{"formula": "1L AgLaP₂S₆ (CuInP₂S₆ prototype)", "case": "P↓, relaxed from a polar initial configuration", "xc": "PBEsol with spin-orbit coupling", "remark": "not checked against measurements", "valence band maximum relative to the vacuum above (at M) [eV]": -6.347, "CBM energy at the K point referenced to the top-surface vacuum level [eV]": -4.024}
{"formula": "amorphous Ga₂O₃", "case": "O atom (bonded to 3 Ga at 1.82 to 2.11 Å), defect-free, melt-quenched sample 5", "xc": "HSE06 on r2SCAN geometries", "remark": "such values missed their lab check; a learned potential made the glass", "¹⁷O quadrupolar coupling constant C_Q [MHz]": 4.88}
{"formula": "subsurface oxygen occupying an interstitial position in Ru(0001)", "case": "O coverage 15.7 atoms/nm² (9 per cell), most weakly bound atom at its most stable site 2.15–4.3 Å below the surface, the rest staying adsorbed", "xc": "r2SCAN+rVV10 on rescaled rev-vdW-DF2 geometries", "remark": "the same calculation in rev-vdW-DF2 missed its lab check on pure metals", "energy relative to adsorbed O [eV]": 2.85}
{"formula": "Ge-O cleavage reaction in the wet etch of Ge silicate by aqueous HF₂⁻ (model cluster GeF₃-OSi(OH)₃)", "case": "microsolvated by 3 extra waters, 1 mol/L etchant, associative route", "xc": "B3LYP-D4/C-PCM", "remark": "this method missed its lab check", "ΔG at 25 °C from the lower to the upper of the two points defining the ωB97M-V barrier [kJ mol⁻¹]": 37.4}
{"formula": "gaseous GeMe(OMe)", "case": "name: methoxo(methyl)germanium", "xc": "binary-encounter-Bethe (BEB) theory on G0W0 levels//ωB97X-D3(BJ)", "remark": "not checked against measurements", "electron-impact TICS at 10 eV [Å²]": 0.269, "electron-impact TICS at 12 eV [Å²]": 0.847, "electron-impact TICS at 15 eV [Å²]": 2.08, "electron-impact TICS at 20 eV [Å²]": 4.77, "electron-impact TICS at 30 eV [Å²]": 8.50, "electron-impact TICS at 50 eV [Å²]": 11.4}
{"formula": "added carbon atom in amorphous Ta₄N", "case": "in one cell, at the highest saddle of the easiest endless path, with nearby atoms Ta 2.03, Ta 2.04, Ta 2.25, Ta 2.26, Ta 2.28 Å away", "xc": "r2SCAN", "remark": "a learned potential made the glass", "atoms-in-molecules (AIM) net charge on the C atom [e]": -1.77, "estimated carbon partial volume v_C [Å³]": 7.5, "largest displacement magnitude among host atoms (on Ta) [Å]": 0.34}
{"formula": "Ti grain-boundary diffusion in fcc Ir along the Σ5 (210)[001] symmetric tilt boundary", "xc": "RPBE", "remark": "the same calculation in r2SCAN missed its lab check", "energy of substitutional Ti relative to the lowest-energy Ti configuration there [eV]": 0.00, "ΔE(Ti_Ir–V_Ir) vs. the lowest-energy Ti configuration there [eV]": 1.15, "E(Ti interstitial or interstitialcy) − E(most stable Ti state there) [eV]": 1.52}
{"formula": "4H-carborundum", "case": "H dopant on a C site, 4H structure, H off-center at the quasicubic C site, in the -1 charge state", "xc": "PBEsol", "remark": "from a small supercell, whose images affect the defect strongly; rough, as a distortion around the defect is nearly unstable", "on-site IFC of H (softest axis) [eV/Å²]": 2.2, "on-site force constant of H along the intermediate principal axis [eV/Å²]": 2.7, "on-site IFC of H (stiffest axis) [eV/Å²]": 11.9}
{"formula": "Hf", "sg": "P63/mmc", "case": "dissolved Mn", "xc": "optB86b-vdW on r2SCAN geometries", "remark": "the same calculation in r2SCAN missed its lab check on differences between solutes", "activation energy for vacancy-mediated diffusion at equilibrium, referenced to the most stable site [eV]": 3.20}
{"formula": "amorphous HfO₂ surface with OH at an areal density of 6.7 nm⁻²", "case": "F atom (bonded to S; F-S 1.66 Å) of intact adsorbed SF4, surface coverage 0.84 nm⁻²", "xc": "r2SCAN+rVV10", "remark": "one small patch, and a learned potential made the glass", "vertical distance above the highest heavy atom of the adsorbate-free surface [Å]": -0.9}
{"formula": "Al(CH₃)₂Cl/RhAl(110) adsorption system (Al/Rh-terminated, 7.9 CH₃/nm² preadsorbed)", "case": "1.01 nm² surface supercell", "xc": "RPBE//rev-vdW-DF2", "remark": "the same calculation in rev-vdW-DF2 missed its lab check on clean surfaces", "E_ad (negative = bound) [eV]": 0.16}
{"formula": "CoSi₂(111) (bare, Si-Co-Si termination)", "case": "I atom (in I3Ti; bonded to Ti) of reacted TiI4 (split into I3Ti (on Co and Si) and I (on Co and Si)), surface coverage 0.91 nm⁻²", "xc": "PBEsol ΔSCF on r2SCAN+rVV10 geometries", "remark": "not checked against measurements; other products may be lower", "core-level I 3d5/2 binding-energy shift (relative to I bonded to Ti in gaseous titanium tetraiodide, after adding the adsorbate-free surface's work function) [eV]": -2.22}
{"formula": "third intermediate in the aqueous cleavage of the Si-O bond of Si(OSiH3)(OH)2-OSiH3 (a cluster model of SiO2) by acid hydrolysis with H3O⁺", "case": "4 further explicit waters, etchant at 1 mol/L, associative path; at this point: adduct", "xc": "B3LYP-D4/C-PCM", "Si-O bond distance (bond to the leaving group) [Å]": 1.883}
{"formula": "In-Ga-Zn oxide (amorphous, 1:3:6 metal atomic ratio)", "case": "hydroxyl's O at interstitial H (charge +1)", "xc": "r2SCAN with half a core hole", "remark": "such values missed their lab check; a learned potential made the glass; some sites aren't minima in HSE06; some sites include a lasting rearrangement of the glass", "standard deviation (1σ) of the O K-edge absorption centroid shift over 31 sites [eV]": 0.22, "mean O K-edge XAS centroid shift for the 7 sites bonded to 1 Ga and 1 Zn, relative to the same atom in the defect-free structure [eV]": 1.38, "mean O K-edge XAS centroid shift for the 3 sites bonded to 1 Ga and 2 Zn, relative to the same atom in the defect-free structure [eV]": 1.19, "mean O K-edge XAS centroid shift for the 3 sites bonded to 1 In and 1 Zn, relative to the same atom in the defect-free structure [eV]": 1.48, "mean O K-edge XAS centroid shift for the 6 sites bonded to 1 In and 2 Zn, relative to the same atom in the defect-free structure [eV]": 1.44, "shift of the O K-edge absorption centroid relative to the same atom without the defect, mean over the 8 sites bonded to 3 Zn [eV]": 1.37}
{"formula": "interstitial O near SiO₂ on Si-strained Si₀.₇₅Ge₀.₂₅(001)", "case": "1.9 Å from interface 1 on the a-SiO₂ side, q = +1: 1 Ge + 2 Si neighbours, q = -2: 2 Si neighbours", "xc": "r2SCAN", "remark": "one site in one model; shallow levels aren't counted", "stable charge state across the Si₀.₇₅Ge₀.₂₅ band gap [e]": 0.00}
{"formula": "cubic nickel monoaluminide", "sg": "Pm-3m", "case": "Si–O complex, with Si substituting for Al and O sitting off-center in the Ni vacancy,, CsCl structure type, 108-site cell, separated by 3.79 Å (4.75 Å between the unrelaxed lattice sites), 1 common host neighbour(s), O with 4 Al and 1 Ni neighbours", "xc": "PBEsol on rescaled r2SCAN geometries", "remark": "not checked against measurements; may include binding to the vacancy beside O", "E_b (positive if bound) [eV]": 0.053}